Computed values

PBEsol predicts that a 2D form of Bi2 Se3 has an effective mass of electrons of 0.14 m0. r2SCAN gives YInAlGaO6 (R3) (-0.5% biaxial strain in the (0001) plane) a calculated minimum vertical band gap of 3.707 eV. rev-vdW-DF2 gives Ge2 Sc2 Te5 (R3m, rhombohedral) (P = 0.5 GPa) a cell volume per atom of 28.3 Å3/atom. MACE-MPA-0 (machine-learned potential) predicts that C1 Ge2 (P3m1, trigonal) (P = 6 GPa) has a cell volume per atom of 14.5 Å3/atom. SevenNet-l3i5 (machine-learned potential) gives Ba2 Nb1 O6 Ti1 (P4/mmm, tetragonal) a minimum optical phonon frequency ω_min at the Γ point (imaginary modes negative) of -85.49 cm^-1. r2SCAN gives Ba2OsCdC6 (Fm-3m) a calculated band gap of 0.00 eV. MACE-MPA-0 (machine-learned potential) gives Bi1 Fe1 Te2 Zr2 (P-4m2, tetragonal) (+1.5% isotropic strain within the (001) plane) a strain energy of 3.985 meV/atom and an average in-plane stress (σxx + σyy)/2 (tensile > 0) of 1.787 GPa. PBE gives Co1 Re2 Si1 (F-43m, cubic) a heat of formation of 0.08 eV atom⁻¹.